First-principles data

- CaAg4Zn2 [I4/mmm, No. 139]: r2SCAN meta-GGA shortest Zn–Zn distance 2.64 Å, shortest Ag–Ag distance 2.76 Å, nearest-neighbour Ca–Ag distance 2.99 Å
- V5ZnAl4 [P4/mmm, No. 123]: r2SCAN meta-GGA mass density 4.95 g cm⁻³
- RbAgGeF6 [P312]: r2SCAN meta-GGA ⟨V_Bader⟩(Rb) 27.7 Å³, ⟨V_Bader⟩(Ag) 21.9 Å³, ⟨V_Bader⟩(Ge) 5.5 Å³, ⟨V_Bader⟩(F) 16.1 Å³
- CsAgMoCl6 [P312, No. 149]: r2SCAN+U+rVV10 ΔH_f -1.2 eV/atom
- Ba2As2S5 [Pca2_1, No. 29]: r2SCAN+rVV10 shifted to the HSE06 gap refractive index at 589 nm for light polarized along a 3.17, refractive index for 589 nm light polarised parallel to the b-axis 2.94, n_c(589 nm) 2.80
- ScHfN [P3m1]: r2SCAN meta-GGA net μ_spin (SOC) 0.34 μB per formula unit
- KW2O2Br6 [Immm, No. 71]: r2SCAN+U+rVV10 nearest-neighbour W–O distance 1.90 Å, nearest-neighbour W–Br distance 2.52 Å, nearest-neighbour K–Br distance 3.29 Å
- Ti3As [P4_2/n, No. 86]: r2SCAN meta-GGA ⟨V_Bader⟩(Ti) 14.1 Å³, ⟨V_Bader⟩(As) 23.4 Å³